Crystal  Space group  Method  Average QTAIM atomic volume of K [Å³]  Average QTAIM atomic volume of H [Å³]  Average QTAIM atomic volume of At [Å³]
K3H2At3  No. 2  r2SCAN+rVV10  23.4  9.4  69.2